Calculated properties

We ran PET-MAD-S 1.6 (machine-learned potential) on Cd$_{2}$Zn$_{4}$Se$_{4}$STe (P1, triclinic) and found that its lowest Γ-point phonon frequency excluding acoustic modes (imaginary reported as negative) is 44.59 1/cm.
We ran r2SCAN on La$_{2}$Al$_{2}$O$_{2}$Se$_{3}$S (Pmc2$_{1}$, orthorhombic) (in the La$_{2}$Ga$_{2}$O$_{2}$Se$_{3}$S lattice) (remark: without LO-TO splitting) and found that its highest phonon wavenumber at q = 0 (without LO–TO splitting) is 788 1/cm.
When SbGa$_{3}$P$_{4}$ (P3m1, trigonal) is calculated with revTPSS, the density of states within about 0.2 eV of the Fermi energy is 0.308 states/eV per atom.
When Sr$_{5}$CaAg$_{4}$Zn$_{2}$ (C2/m, monoclinic) is calculated with SevenNet-0 (machine-learned potential) (remark: without LO-TO splitting), the highest phonon wavenumber at q = 0 (without LO–TO splitting) is 129 1/cm.